inward diffusion of H at the Ni/Si-terminated NiSi(111) surface, axes b < a < c, the most weakly bound atom of an adsorbed layer of 10.4 H atoms/nm² (8 per cell), with the others left on the surface, from its most stable site up to 2.15 Å deep to that 2.15 to 4.3 Å deep by rev-vdW-DF2 (remark: not checked against measurements; not the effective barrier, as the route passes a lower minimum that would trap the atom) -> energy of the saddle point relative to the starting site (without zero-point energy) 0.74 eV
outward diffusion of N at the Al-terminated RuAl(100) surface, the most weakly bound atom of an adsorbed layer of 9.8 N atoms/nm² (7 per cell), with the others left on the surface, from its most stable site 2.15 to 4.3 Å deep to that up to 2.15 Å deep by RPBE on rescaled rev-vdW-DF2 geometries (remark: not checked against measurements; the saddle leads to a state with another adatom moved; not the effective barrier, as the route passes a lower minimum that would trap the atom) -> energy of the saddle point relative to the starting site (without zero-point energy) 1.57 eV
P out-diffusion at the Si-terminated C49-TiSi₂(021) surface, axes a < c < b, 1.2 P atoms/nm², from its most stable site 2.37 to 4.73 Å deep to that up to 2.37 Å deep by BEEF-vdW on rescaled rev-vdW-DF2 geometries (remark: not checked against measurements; the real surface would probably be partly covered by its own adatoms; metastable, as a structure with a displaced host atom lies over 1 eV lower; a lower minimum on the inner side makes the barrier from there higher; the saddle leads to a state with a displaced host atom; not the effective barrier, as the route passes a lower minimum that would trap the atom) -> energy of the saddle point relative to the starting site (without zero-point energy) 0.06 eV
F in-diffusion at Si-terminated NiSi₂(111), F coverage 9.8 nm⁻² (5 per cell), least strongly bound atom, lowest-energy subsurface site at depth ≤ 2.58 Å → lowest-energy site at depth 2.58–5.16 Å, others stay on the surface by r²SCAN+rVV10 on rescaled rev-vdW-DF2 geometries (remark: not checked against measurements; a whole plane shifted sideways, so it may depend on the slab's size; not the effective barrier, as the route passes a lower minimum that would trap the atom) -> energy of the saddle point relative to the starting site (without zero-point energy) 1.97 eV
inward transport of atomic sulfur at the silicon-terminated (112) facet of WSi₂ in its tetragonal form, 1.2 S/nm², most stable site at depth ≤ 2.15 Å → most stable site at 2.15–4.3 Å depth by r²SCAN+rVV10 on rescaled rev-vdW-DF2 geometries (remark: not checked against measurements; metastable, as a structure with a displaced host atom lies over 1 eV lower; a lower route may have been missed; the saddle leads to a state with a displaced host atom; not the effective barrier, as the route passes a lower minimum that would trap the atom) -> energy of the saddle point relative to the starting site (without zero-point energy) 2.26 eV
outward diffusion of Si at the Al-terminated γ-TiAl(110) surface, indices of the four-atom cell, 1.5 Si atoms/nm², from its most stable site up to 2.15 Å deep to that on the surface by rev-vdW-DF2 (remark: not checked against measurements; a whole plane shifted sideways, so it may depend on the slab's size; metastable, as a structure with a displaced host atom lies over 1 eV lower; a lower route may have been missed; the saddle leads to a state with a displaced host atom; not the effective barrier, as the route passes a lower minimum that would trap the atom) -> energy of the saddle point relative to the starting site (without zero-point energy) 0.00 eV
O in-diffusion at Si-terminated NbSi₂(10-12), O coverage 9.8 nm⁻² (10 per cell), least strongly bound atom, lowest-energy subsurface site at depth ≤ 2.15 Å → lowest-energy site at depth 2.15–4.3 Å, others stay on the surface by r²SCAN+rVV10 on rescaled rev-vdW-DF2 geometries (remark: not checked against measurements; the layer reconstructs the surface, and other reconstructions may be lower; metastable, as a structure with another adatom moved lies lower; not the effective barrier, as the route passes a lower minimum that would trap the atom) -> energy of the saddle point relative to the starting site (without zero-point energy) 3.49 eV
outward hopping of N atoms at the RhAl(110) surface with Al/Rh termination, nitrogen at 1.3 atoms per nm², moving from its lowest energy minimum at depths of 2.15 to 4.3 Å to its lowest at depths up to 2.15 Å by BEEF-vdW on rescaled rev-vdW-DF2 geometries (remark: not checked against measurements; not the effective barrier, as the route passes a lower minimum that would trap the atom) -> energy of the saddle point relative to the starting site (without zero-point energy) 0.31 eV
diffusion of subsurface O toward the Ru(10-10) surface, most weakly bound atom of a 10.1 atoms/nm² O adlayer (7 per cell), the rest remaining adsorbed, from its most stable site at a depth of 2.15–4.3 Å to its most stable subsurface site within 2.15 Å of the surface by rev-vdW-DF2 (remark: not checked against measurements; metastable, as a structure with another adatom moved lies lower; the saddle leads to a state with another adatom moved; not the effective barrier, as the route passes a lower minimum that would trap the atom) -> energy of the saddle point relative to the starting site (without zero-point energy) 1.38 eV
inward diffusion of H at the N-terminated ε-TaN(10-11) surface, H coverage 9.5 nm⁻² (8 per cell), least strongly bound atom, lowest-energy subsurface site at depth ≤ 2.15 Å → lowest-energy site at depth 2.15–4.3 Å, others stay on the surface by BEEF-vdW on rescaled rev-vdW-DF2 geometries (remark: not checked against measurements; not the effective barrier, as the route passes a lower minimum that would trap the atom) -> energy of the saddle point relative to the starting site (without zero-point energy) 2.13 eV
near-surface diffusion of atomic H into the Mo(110) slab, H coverage 10.7 nm⁻² (6 per cell), least strongly bound atom, lowest-energy subsurface site at depth ≤ 2.15 Å → lowest-energy site at depth 2.15–4.3 Å, others stay on the surface by RPBE on rescaled rev-vdW-DF2 geometries (remark: not checked against measurements; not the effective barrier, as the route passes a lower minimum that would trap the atom) -> energy of the saddle point relative to the starting site (without zero-point energy) 0.49 eV
outward hopping of O atoms at the IrAl(110) surface with Al/Ir termination, most weakly bound atom of a 9.8 atoms/nm² O adlayer (5 per cell), the rest remaining adsorbed, from its most stable site at a depth of 2.15–4.3 Å to its most stable subsurface site within 2.15 Å of the surface by BEEF-vdW on rescaled rev-vdW-DF2 geometries (remark: not checked against measurements; a whole plane shifted sideways, so it may depend on the slab's size; metastable, as a structure with a displaced host atom lies lower; a lower minimum on the inner side makes the barrier from there higher; the saddle leads to a state with a displaced host atom; not the effective barrier, as the route passes a lower minimum that would trap the atom) -> energy of the saddle point relative to the starting site (without zero-point energy) 0.64 eV
P in-diffusion at Si/Ti-terminated TiSi(210), axes b < c < a, 1.0 P atoms/nm², from its most stable site up to 2.15 Å deep to that 2.15 to 4.3 Å deep by rev-vdW-DF2 (remark: not checked against measurements; metastable, as a structure with a displaced host atom lies over 1 eV lower; the saddle leads to a state with a displaced host atom; not the effective barrier, as the route passes a lower minimum that would trap the atom) -> energy of the saddle point relative to the starting site (without zero-point energy) 1.19 eV
near-surface diffusion of atomic O into the Pd(100) slab, 1.6 O/nm², most stable site at depth ≤ 2.15 Å → most stable site at 2.15–4.3 Å depth by BEEF-vdW on rescaled rev-vdW-DF2 geometries (remark: not checked against measurements; not the effective barrier, as the route passes a lower minimum that would trap the atom) -> energy of the saddle point relative to the starting site (without zero-point energy) 1.17 eV
outward diffusive transport of sulfur at the stepped (211)-oriented Rh surface, sulfur at 1.4 atoms per nm², moving from its lowest energy minimum at depths of 2.15 to 4.3 Å to its lowest at depths up to 2.15 Å by BEEF-vdW on rescaled rev-vdW-DF2 geometries (remark: not checked against measurements; metastable, as a structure with a displaced host atom lies lower; the saddle leads to a state with a displaced host atom; not the effective barrier, as the route passes a lower minimum that would trap the atom) -> energy of the saddle point relative to the starting site (without zero-point energy) 0.36 eV
inward diffusion of O at the Mo/Si-terminated tetragonal MoSi₂(110) surface, O coverage 9.3 nm⁻² (5 per cell), least strongly bound atom, lowest-energy subsurface site at depth ≤ 2.15 Å → lowest-energy site at depth 2.15–4.3 Å, others stay on the surface by r²SCAN+rVV10 on rescaled rev-vdW-DF2 geometries (remark: not checked against measurements; metastable, as a structure with a displaced host atom lies lower; the saddle leads to a state with a displaced host atom; not the effective barrier, as the route passes a lower minimum that would trap the atom) -> energy of the saddle point relative to the starting site (without zero-point energy) 2.88 eV